{"formula": "CF3COOH on amorphous SiO2 with 4.1 Si-CH3 groups/nm²", "case": "coverage 0.69 per nm², intact", "xc": "r2SCAN+rVV10", "remark": "one small patch, and a learned potential made the glass", "deformation energy of the surface [eV]": 0.11, "deformation energy of the adsorbate [eV]": 0.03, "interaction energy of the deformed adsorbate and surface [eV]": -0.86, "nonlocal dispersion term of the adsorption energy [eV]": -0.36}